First-principles data

- Zn4SSe2Te (Pmm2, #25): WC bulk modulus 62 GPa
- SbTeO (I4/mmm): DFT-PBEsol volume 21.6 Å³/atom
- NbVPd10 (C2/m): DFT-r2SCAN density of states within about 0.4 eV of the Fermi level 0.758 states/eV per atom, spin polarisation near the Fermi level 20.52 %, largest spin moment on one atom 1.738 μB
- MoTlBr6 (Fm-3m): WC net magnetic moment 0.12 μB/atom